Calculated properties

transition-state theory on rev-vdW-DF2//r²SCAN+rVV10 gives the reaction Si-O-H* + ZrCl4 → Si-O-ZrCl3* + HCl (next cycle's ligand exchange; following O-H* + SiCl4 → O-SiCl3* + HCl and then O-SiCl3* + H2O → O-SiCl2(OH)* + HCl and then O-SiCl2(OH)* + H2O → O-SiCl(OH)2* + HCl and then O-SiCl(OH)2* + H2O → O-Si(OH)3* + HCl; the grafted Si is bonded to one O of the surface) on α-cristobalite SiO2(101) with 4.9 single silanols per nm² (1.63 nm² cell) (remark: r2SCAN+rVV10 missed its lab check on barriers) a log10(kf/s⁻¹) at 100 °C starting from the adsorbed pre-reaction complex of 4.8, a log10(kf/s⁻¹) at 200 °C starting from the adsorbed pre-reaction complex of 6.5, a log10(kf/s⁻¹) at 300 °C starting from the adsorbed pre-reaction complex of 7.7 and a log10(kf/s⁻¹) at 400 °C starting from the adsorbed pre-reaction complex of 8.5.
transition-state theory on rev-vdW-DF2//r²SCAN+rVV10 predicts that the reaction N-HfCl3* + N2H4 → N-HfCl2(NHNH2)* + HCl (co-reactant's ligand exchange; following N-H* + HfCl4 → N-HfCl3* + HCl; the grafted Hf is bonded to one N and three NH2 of the surface) on beta-Si₃N₄ (0001) surface, 6.0 NH₂/nm² + 6.0 NH/nm² (slab model with a 1.50 nm² lateral cell) (remark: r2SCAN+rVV10 missed its lab check on barriers; a higher saddle may lie on the way; the products lie above the transition state; this method's largest rise lies between other states) has a base-10 logarithm of the rate constant (s⁻¹) at 100 °C, with an intermediate as the initial state of -0.4 and a base-10 logarithm of the rate constant (s⁻¹) at 200 °C, with an intermediate as the initial state of 2.4.